{"formula": "gaseous GeCl3(iPr-amd)", "case": "iPr-amd: N,N'-diisopropylacetamidinato", "xc": "PBE0-D3(BJ)", "shortest center-to-ligand Ge-Cl distance [Å]": 2.156, "maximum Ge-Cl distance between the central atom and its ligands [Å]": 2.207, "shortest center-to-ligand Ge-N distance [Å]": 1.910, "maximum Ge-N distance between the central atom and its ligands [Å]": 2.084, "q(Ge) of the central atom, IAO [e]": 1.10, "QTAIM charge on the central Ge [e]": 2.08}
{"formula": "gaseous GeCl4(NMe3)", "case": "name: tetrachloro(trimethylamine)germanium", "xc": "ωB97X-D3(BJ)", "minimum Ge–Cl distance between central atom and ligand [Å]": 2.153, "maximum centre-to-ligand Ge–Cl distance [Å]": 2.188, "germanium–nitrogen distance [Å]": 2.320, "smallest Cl–Ge–Cl bond angle [°]": 94, "largest ∠Cl–Ge–Cl [°]": 119, "smallest angle between Ge–Cl and Ge–N bonds at the same Ge atom [°]": 85}
{"formula": "gaseous GeCl3(OAc)", "case": "name: (acetato)trichlorogermane", "xc": "ωB97X-D3(BJ)", "minimum Ge–Cl distance between central atom and ligand [Å]": 2.103, "maximum centre-to-ligand Ge–Cl distance [Å]": 2.111, "minimum Ge–O distance between central atom and ligand [Å]": 1.790, "maximum centre-to-ligand Ge–O distance [Å]": 2.779, "smallest Cl–Ge–Cl bond angle [°]": 109, "largest ∠Cl–Ge–Cl [°]": 112}
{"formula": "gaseous GeCl3(NHMe)⁻", "case": "doublet, anion of: trichloro(methylamino)germane", "xc": "ωB97X-D3(BJ)", "minimum Ge–Cl distance between central atom and ligand [Å]": 2.256, "maximum centre-to-ligand Ge–Cl distance [Å]": 2.383, "germanium–nitrogen distance [Å]": 1.847, "smallest Cl–Ge–Cl bond angle [°]": 100, "largest ∠Cl–Ge–Cl [°]": 153, "smallest angle between Ge–Cl and Ge–N bonds at the same Ge atom [°]": 93}
{"formula": "gaseous GeCl2(thf)", "case": "name: dichloro(tetrahydrofuran)germanium", "xc": "ωB97X-D3(BJ)", "minimum Ge–Cl distance between central atom and ligand [Å]": 2.215, "maximum centre-to-ligand Ge–Cl distance [Å]": 2.241, "germanium–oxygen distance [Å]": 2.140, "θ(Cl–Ge–Cl) [°]": 99, "smallest angle between Ge–Cl and Ge–O bonds at the same Ge atom [°]": 89, "maximum Cl-Ge-O angle [°]": 91}